HSE06 on r2SCAN geometries run on amorphous multicomponent oxide with In, Ga and Zn cations in a mole ratio of 1:1:4, O atom (bonded to 1 In, 1 Ga and 1 Zn; to 1 In, 1 Ga and 2 Zn without the defect; 1.99 Å from the defect) at interstitial H (charge -1; as a hydroxyl; nearest metals Zn at 2.5 Å, In at 2.5 Å, Zn at 2.6 Å, Zn at 2.6 Å and In at 2.7 Å) (remark: such values missed their lab check; a learned potential made the glass; it may ionize in a larger cell; metals trap two of the electrons, and in HSE06 such forms are almost never as stable as charge +1; includes a lasting rearrangement of the glass) finished: NQCC C_Q for ¹⁷O = 4.38 MHz
r2SCAN run on melt-quenched amorphous InGaZnO4 (quench rate 270 K/ps), O atom (bonded to 1 In and 2 Ga; 3.45 Å from the defect) at an O vacancy (charge 0; the missing O was bonded to 1 In, 1 Ga and 2 Zn; nearest metals Ga at 1.7 Å, In at 1.8 Å, Zn at 2.5 Å, Zn at 2.6 Å and Ga at 3.4 Å) (remark: such values missed their lab check; a learned potential made the glass) finished: NQCC C_Q for ¹⁷O = 4.92 MHz, electric field gradient asymmetry parameter = 0.47